Computed values

HSE06 run on InAl3P3As [R3m, no. 160], neutral P vacancy defect (Vac_P) (next to 1 Al and 3 In), vs. pure elements, 32 atoms/cell (remark: doubtful: it includes the strain energy of another functional's geometry) finished: formation energy E_f = 2.73 eV